{"formula": "reduced-density amorphous InGaZnO4 (ρ = 5.24 g cm⁻³)", "case": "O atom (bonded to 3 In; 2.21 Å from the defect) at an O vacancy (charge 0; the missing O was bonded to 3 In and 1 Zn; nearest metals In at 1.5 Å, In at 2.0 Å, Zn at 2.8 Å, In at 2.8 Å and In at 3.3 Å)", "xc": "r2SCAN meta-GGA", "remark": "not checked against measurements; a learned potential made the glass; with the core hole its sign may differ", "O 1s BE shift (initial state only) vs. mean O BE of the defect-free film [eV]": -0.27, "ΔEB(O 1s, initial state) with respect to the same site in the defect-free cell [eV]": -0.11}
{"formula": "(110) CuI", "case": "reaction Cu* + I* + TMEDA(g) → Cu vacancy + CuI(TMEDA)(g) (TMEDA = tetramethylethylenediamine) at a top Cu atom (originally bonded to 3 I), surface unit cell of 1.52 nm²", "xc": "HSE06-D3(BJ)//r2SCAN+rVV10", "remark": "not checked against measurements; includes a rearrangement of the surface; the vacancy's form may be peculiar to r2SCAN+rVV10", "overall reaction energy per atom removed [eV]": 2.39}